According to HSE06, AlCd2LiSe4 (I-4) has a theoretical largest eigenvalue gap in the neighborhood of the Fermi level of 2.711 eV and a theoretical gap between the highest occupied and lowest unoccupied levels of 2.711 eV. At the HSE06 level, a thin film exposing the (110) face of AgAuTa (about 8 Å thick) shows a theoretical VBM–CBM gap of 0.0 eV.